First-principles data

Compound  Space group  Method  Remark  Formation energy per atom [eV/atom]  measured
orthorhombic ordered GaAs0.5Sb0.5  Aem2, No. 39  PBEsol  -  -0.2  -
orthorhombic Y2AgGe6  Amm2, No. 38  SCAN  doubtful: it includes the strain energy of another functional's geometry  -0.4  -
trigonal MgSnCl6  P312, No. 149  WC  -  -1.3  -
triclinic CrV2S4  P-1, No. 2  SevenNet-0 (machine-learned potential)  -  -0.9  -
rhombohedral Cu4Sn  R-3m, No. 166  PBEsol  -  0.3  -
orthorhombic Ga4AlAsBi4  Imm2, No. 44  PBEsol  -  0.0  -
C16H22Br6F2N2Sn  P-1  HSE06+D3(BJ)  -  -0.4  -
rhombohedral CdZn3S3Se  R3m, No. 160  r²SCAN  -  -0.6  -
tetragonal Na2HCl  P4/mmm, No. 123  rVV10  -  -1.1  -
tetragonal Mg3Ag2P2S  P4/mmm, No. 123  PET-OMAD-S (machine-learned potential)  -  -0.5  -
rhombohedral As2Ge3S3Te3  R3m, No. 160  r²SCAN+rVV10  -  -0.1  -
rock-salt HgS  Fm-3m  r²SCAN  -  0.0  HgS (P3121): formation enthalpy = -58.2 kJ/mol (298 K, red form)